When an O atom (bonded to 2 In and 1 Ga; 3.37 Å from the defect) at an O vacancy (charge 0; the missing O was bonded to 1 In, 1 Ga and 2 Zn; nearest metals In at 1.7 Å, Zn at 1.9 Å, Zn at 2.2 Å, Ga at 2.6 Å and In at 3.6 Å) in amorphous In-Ga-Zn oxide (In:Ga:Zn = 3:2:1) is calculated with r2SCAN meta-GGA (remark: not checked against measurements; a learned potential made the glass; includes a lasting rearrangement of the glass; with the core hole its sign may differ), the O 1s BE shift (initial state only) vs. mean O BE of the defect-free film is 0.05 eV and the initial-state chemical shift of the O 1s XPS binding energy from the same atom's defect-free value is -0.29 eV.

When an O atom (bonded to 2 In and 1 Ga; 2.79 Å from the defect) at an O vacancy (charge 0; the missing O was bonded to 3 In and 1 Zn; nearest metals In at 1.8 Å, In at 2.1 Å, Zn at 2.4 Å, In at 2.4 Å and Ga at 2.9 Å) in amorphous In-Ga-Zn-O (In:Ga:Zn = 3:1:1) is calculated with r2SCAN meta-GGA (remark: not checked against measurements; a learned potential made the glass; with the core hole its sign may differ), the O 1s BE shift (initial state only) vs. mean O BE of the defect-free film is 0.29 eV and the initial-state chemical shift of the O 1s XPS binding energy from the same atom's defect-free value is 0.41 eV.

We ran r2SCAN meta-GGA on an O atom (bonded to 4 Zn; 2.55 Å from the defect) at an O vacancy holding two H (charge 0; as two H on metals; the missing O was bonded to 4 Zn; nearest metals Zn at 1.6 Å, Zn at 1.8 Å, Zn at 2.3 Å, Zn at 2.6 Å and Zn at 3.4 Å) in amorphous Ga-Zn oxide (Ga:Zn = 1:2) (remark: not checked against measurements; a learned potential made the glass; with the core hole its sign may differ) and found that its O 1s BE shift (initial state only) vs. mean O BE of the defect-free film is 0.32 eV and its initial-state chemical shift of the O 1s XPS binding energy from the same atom's defect-free value is 0.07 eV.

We ran r2SCAN meta-GGA on an O atom (bonded to 2 In and 2 Zn; 2.52 Å from the defect) at interstitial H (charge -1; as H on metal; nearest metals Zn at 1.9 Å, In at 1.9 Å, Zn at 2.2 Å, Zn at 2.5 Å and Zn at 3.2 Å) in amorphous In-Ga-Zn-O (In:Ga:Zn = 1:1:4) (remark: not checked against measurements; a learned potential made the glass; usually not the lowest form at this charge; includes a lasting rearrangement of the glass; without the cell's charged background, about 0.2 eV higher per unit of positive charge; with the core hole its sign may differ) and found that its O 1s BE shift (initial state only) vs. mean O BE of the defect-free film is 0.14 eV and its initial-state chemical shift of the O 1s XPS binding energy from the same atom's defect-free value is -0.30 eV.